Calculated properties

Within r2SCAN, hexagonal Ti$_{4}$C$_{2}$AsS (P-6m2, #187) is found to have a density of electronic states at ε$_{F}$ of 0.41 per eV per atom.
Within r2SCAN+rVV10, triclinic TcHICl$_{6}$ (P1, #1) is found to have a ΔE$_{f}$ of -0.74 eV/atom.
Within r2SCAN, tetragonal Sc$_{4}$AuGa$_{3}$ intermetallic (P4/mmm, #123) (remark: metallic, and in good metals electrons carry most of the heat) is found to have a bulk modulus divided by modulus of rigidity of 2.41, a longitudinal acoustic velocity of 4.67 km/s, a sound velocity v$_{T}$ (shear mode) of 2.41 km/s, an average speed of sound of 2.70 km/s, a θ$_{D}$ of 302 K and a minimum lattice thermal conductivity of 0.74 W/mK.
Within r2SCAN, orthorhombic Gd$_{2}$GeO$_{5}$ (Pnma, #62) is found to have a distance to the convex hull of 7 meV/atom, a cohesive energy (E$_{coh}$) of 6.35 eV/atom and a crystallographic density D$_{x}$ of 7.14 g/cm³. As measured, Gd2GeO5 (P21/c) has a density of 7.07 g/cm³.
monoclinic Ca$_{3}$Sc$_{2}$HfAs$_{6}$ (calcium scandium hafnium arsenide) (C2/m, #12) was studied in r2SCAN, where its principal EFG component V$_{zz}$ at the Sc site equals -0.26 ×10²¹ V/m², its EFG asymmetry (Sc) equals 0.03, its Sc quadrupolar coupling constant C$_{Q}$ (absolute value) equals 1.36 MHz, its highest pure quadrupole resonance frequency of scandium equals 0.292 MHz, its principal EFG component V$_{zz}$ at the Hf site equals -1.07 ×10²¹ V/m² and its EFG asymmetry (Hf) equals 0.08.
Within r2SCAN, TiSbS2 (C2/c) is found to have an ε″ (interband, 0.5 eV) of 32, an ε″ (interband, 0.75 eV) of 25, an ε″ (interband, 1 eV) of 30, an ε″ (interband, 1.25 eV) of 20, an ε″ (interband, 1.5 eV) of 14 and an ε″ (interband, 2 eV) of 9.0.
Within r2SCAN, monoclinic Ca$_{6}$CuIn$_{3}$ intermetallic (P2$_{1}$/m, #11) is found to have an average Ca Bader charge of 1.24 e, an average Cu Bader charge of -2.07 e and an average In Bader charge of -1.80 e.
Within r2SCAN+U+rVV10 shifted to the HSE06 gap, KLiFeBr4 (I-4) is found to have a static index of refraction (electronic only) of 1.69, an ε$_{inf}$ of 2.84, a 589 nm refractive index of 1.72, a zero-frequency electronic birefringence Δn(0) of 0.076, a birefringence at 589 nm of 0.084 and a ν$_{d}$ of 32.